bare Ru(0001), reaction [C8H18O3P]* + Ru(tmm)(CO)3 → [C8H18O3P]Ru(tmm)(CO)2* + CO (Ru(tmm)(CO)3 = tricarbonyl(trimethylenemethane)ruthenium) at a full inhibitor layer of octylphosphonic acid (bound by OctPO3H2 → PC8H18O3* + ½ H2; 5.7 per nm²), less one molecule per cell,, 1.57 nm² cell, gas at 10 Pa by transition-state theory on optB88-vdW//r²SCAN+rVV10 (remark: not checked against measurements; from a constrained structure, not a true saddle; the final products' energy is unknown; the reference layer relaxed to a lower form; with estimated vibrations) → log10(net TOF / s⁻¹) at 150 °C, without competing reactions -48.0, log10(net TOF / s⁻¹) at 250 °C, without competing reactions -39.1, log10(net TOF / s⁻¹) at 350 °C, without competing reactions -33.0
amorphous HfO<sub>2</sub> surface with an OH density of 6.7 nm⁻², (dimethylamino)dimethyl(3,3,3-trifluoropropyl)silane adsorbed, A = 1.19 nm² per cell by transition-state theory on r²SCAN+rVV10 (remark: not checked against measurements; one patch of a glass that a learned potential made) → Arrhenius E<sub>des</sub> for intact molecular desorption at 250 °C 1.23 eV, log10 of the pre-exponential for desorption of the adsorbed molecule without reaction, in s⁻¹, at 250 °C 20.2, log10 of the molecular desorption rate constant in s⁻¹ at 150 °C 5.5, log10 of the molecular desorption rate constant in s⁻¹ at 250 °C 8.3, log10 of the molecular desorption rate constant in s⁻¹ at 350 °C 10.2, log10 of the molecular desorption rate constant in s⁻¹ at 450 °C 11.5
clean W(110) surface, tetrakis(dimethylamido)hafnium adsorbed on a full inhibitor layer of pentanenitrile (bound by BuCN → C5H8N* + ½ H2; 2.7 per nm²), less one molecule per cell,, A = 1.48 nm² per cell by r²SCAN+rVV10 (remark: not checked against measurements) → non-dissociative adsorption energy (negative if bound) -1.06 eV
pristine TiN(100), tricarbonyl(1,3-cyclohexadiene)ruthenium adsorbed on a full inhibitor layer of ethanol (bound by EtOH → C2H5O* + ½ H2; 6.7 per nm²), less one molecule per cell,, 1.78 nm² slab cell, gas phase at 10 Pa by transition-state theory on rev-vdW-DF2//r²SCAN+rVV10 (remark: not checked against measurements; with estimated vibrations) → log10 θ<sub>eq</sub> of the intact molecule at 250 °C, neglecting reactions -9.6
clean Cu(110) surface, reaction MoCl5 → MoCl4* + Cl* at a full inhibitor layer of aniline (bound by aniline → C6H6N* + ½ H2; 3.7 per nm²), less one molecule per cell,, A = 1.08 nm² per cell by rev-vdW-DF2//r²SCAN+rVV10 (remark: not checked against measurements; other bonds change too; the inhibitors move aside, over an unknown barrier) → E<sub>TS</sub> relative to the separated reactants -2.75 eV, E<sub>TS</sub> − E<sub>IS</sub>, with the adsorbed state as initial state (IS) 0.24 eV, shift of the transition-state energy by the inhibitor, inhibited less uninhibited surface, each at its best site 0.87 eV, final-state energy with products adsorbed, relative to reactants at infinite separation -2.87 eV
amorphous SiO<sub>2</sub> surface with an OH density of 4.1 nm⁻², reaction O-[C10H23Si]* + HfCp(NMe2)3 → O-Hf(C5H5)(NMe2)2* + [C10H23Si]NMe2 (HfCp(NMe2)3 = (cyclopentadienyl)tris(dimethylamido)hafnium) at a full inhibitor layer of (dimethylamino)dimethyl(octyl)silane (bound by SiMe2(nOct)(NMe2) + H* → SiC10H23* + C2H7N; 2.8 per nm²), A = 1.45 nm² per cell by HSE06-D3(BJ)//r²SCAN+rVV10 (remark: not checked against measurements; a spectator ligand has slipped on or left its metal; one patch of a glass that a learned potential made; the slab has a lower form) → final-state energy with products adsorbed, relative to reactants at infinite separation 2.33 eV